Calculated properties

hydroxylated α-cristobalite SiO₂(101) (single silanols, 4.9 OH/nm²), surface O atom (bonded to H and Si, and to Al of the adsorbate; 0.1 Å below the adsorbate-free surface's top heavy atom) beside the adsorbed product of the step O-AlMe(OiPr)* + H → O-AlMe(OCMe2)* + H2 (earlier: AlMe2(OiPr) monomer binds at O-H and loses Me as CH4), surface concentration Γ = 0.61 nm⁻²
functional: PBEsol ΔSCF on r2SCAN+rVV10 geometries
remark: its lab check passed, but had no case like this; the product may have lower forms
O 1s core ionization energy (relative to the vacuum level of the surface with no adsorbate, calibrated using one experimental peak): 539.87 eV
O 1s core-level shift with respect to the substrate line: 1.93 eV